Calculated properties

At the PET-MAD-S 1.6 (machine-learned potential) level, In4AlN2Sb3 [R3m, No. 160] shows an average volume per atom of 25.2 Å³/atom.
According to PBE, Na2Zn2SiSe [P4mm, No. 99] (remark: doubtful: the gap is so narrow that the bands may be inverted) has a hole effective mass (harmonic mean over directions) of 0.229 m_0.
According to r2SCAN, Sr3HfTi2O9 [P4/mmm, No. 123] (under +6.75% shear between [100] and [001]) (remark: doubtful: the cells may differ in a second way, such as a distortion that only some of them made, so their differences needn't come from the stated change) has a strain-induced change in total energy of 17.51 meV/atom.
According to GLLB-SC, BAl7N8 [Pm] has a theoretical direct band gap of 6.060 eV.
At the revTPSS level, Zr2NbRu3Si3 [Amm2, No. 38] shows an electronic density of states near the Fermi level (within about 0.2 eV) of 0.594 states/eV per atom.
According to PBEsol, tetragonal ZrO2 (under uniaxial strain of +2.4% in the [110] direction) has a strain-induced change in total energy of 7.981 meV/atom and an axial stress under uniaxial loading (tensile positive) of 9.907 GPa.
According to PBE, zinc blende CuCl [F-43m, No. 216] ((110) in-plane biaxial strain of -0.75%) has a strain-induced change in total energy of 0.495 meV/atom and an average of the two in-plane principal stresses (tension taken as positive) of -0.433 GPa.
According to GLLB-SC, SnO2 [P3_221, No. 154] (remark: doubtful) has a hole effective mass (harmonic mean over directions) of 3.278 m_0.